Calculated properties

aqueous oxidation of the Si-Si bond of SiH2(OH)-SiH2BH3⁻ (a cluster model of boron-doped silicon) by HO2⁻, 3 additional explicit water molecules, 1 M etchant, stepwise oxidation
functional: PBE0-D3(BJ)/SMD//B3LYP-D4
remark: this method missed its lab check; continuum solvation is poor at so high a charge
Gibbs energy barrier at 25 °C (largest rise from the reactants or any minimum reached first): 44.1 kJ/mol
log10 of the Eyring rate per bond in s⁻¹ (25 °C, 1 mol/L of etchant): 5.1

aqueous oxidation of the Si-Si bond of SiH(GeH3)(SiH3)-SiH3 (a cluster model of SiGe) by HO2⁻, 3 additional explicit water molecules, 1 M etchant, stepwise oxidation
functional: ωB97M-V/C-PCM//B3LYP-D4
remark: this method missed its lab check
Gibbs energy barrier at 25 °C (largest rise from the reactants or any minimum reached first): 40.3 kJ/mol
log10 of the Eyring rate per bond in s⁻¹ (25 °C, 1 mol/L of etchant): 5.7

the aqueous oxidation of the Si-Si bond of Si(OH)-Si at a corner of a ten-atom cage cut from silicon and capped with H, as on a (111) face (a cluster model of silicon) by peracetic acid, 3 further explicit waters, etchant at 1 mol/L, multistep oxidation
functional: r2SCAN-D4/SMD//B3LYP-D4
remark: this method missed its lab check
Gibbs energy barrier at 25 °C (largest rise from the reactants or any minimum reached first): 65.6 kJ/mol
log10 of the Eyring rate per bond in s⁻¹ (25 °C, 1 mol/L of etchant): 1.3

Si–O bond-breaking reaction of the SiO$_{2}$ model cluster Si(OH)$_{3}$-OSiH$_{3}$ with HF and HCl in water, associative mechanism, 3 additional explicit waters, preformed etchant complex at 1 mol/L
functional: DLPNO-CCSD(T)/CBS//B3LYP-D4 plus ωB97M-V/SMD solvation
remark: this method missed its lab check
Gibbs energy barrier at 25 °C (largest rise from the reactants or any minimum reached first): 61.8 kJ/mol
log10 of the Eyring rate per bond in s⁻¹ (25 °C, 1 mol/L of preassociated etchant): 2.0